Crystal  Symmetry  Case  Functional  Remark  Result  measured
LiNbOsSn  No. 216  -  r2SCAN  -  average volume per atom 15.9 Å3/atom  -
Ga4Al3P4As3  No. 8  neutral point defect P_As (next to 2 Al and 2 Ga), calculated in a cell of 42 atoms  HSEsol  -  calculated widest gap in the density of states around E_F 2.054 eV; calculated E_LUMO − E_HOMO 2.054 eV  -
WMn2Si (110)  No. 225  d_slab = 10.1 Å  HISS  doubtful: it includes the strain energy of another functional's geometry  surface energy 2.01 J/m²  -
Zn5In2TeSe7  No. 8  -  PBEsol  -  direction-averaged hole mass m_h (harmonic mean) 0.488 m_e; mixing enthalpy with respect to I-4m2 Zn5In2Se8 and I-4m2 Zn5In2Te8 7.219 meV/atom  -
InGaZnO4 (IGZO)  No. 160  point defect Sr_In, 1-in-4 replacement  PBEsol  -  energy of substitution -0.28 eV  -
BaAg2GeS4  I222  (100) surface, 10.0 Å film  optB86b-vdW  doubtful: a label or description may not fit the structure that was computed  calculated band gap 1.14 eV  bulk BaAg2GeS4 (tetragonal, I-42m): band gap 2.02 eV
IrNi5CuAu  No. 71  -  r2SCAN  doubtful  DOS near E_F (about ±0.4 eV) 1.005 states/eV per atom; near-E_F spin polarization -49.27 %; maximum spin magnetic moment on a single atom 0.756 μ_B  -
Ti3WAl2C2  P3m1  Mo substituting for Ti (site 2 of 3), 1 in 12  r2SCAN  -  a-axis lattice constant 3.020 angstrom; lattice parameter c 13.65 angstrom; mean dopant–neighbour distance over the 3 closest atoms 2.116 angstrom; relative change in volume per atom -0.638 %  -
AgCuIn4  No. 66  -  r2SCAN  -  a-axis lattice constant 5.496 angstrom; lattice parameter b 9.605 angstrom; lattice parameter c 9.527 angstrom  -
6R-tantalum(IV) sulfide  -  point defect Cr_Ta (site 1 of 2), 1-in-8 replacement  r2SCAN  doubtful: it includes the strain energy of another functional's geometry  energy of substitution 0.57 eV  -
Nb7Mo  No. 139  point defect Re_Mo, 1-in-4 replacement  HISS  -  DOS near E_F (about ±0.4 eV) 1.009 states/eV per atom  -
Sc3Ta2NbC6  -  (010) film, ~14 Å slab cut parallel to {11-20} of the hexagonal parent structure, with Zr occupying the outermost Sc sites  PBEsol  -  work function φ 3.89 eV  -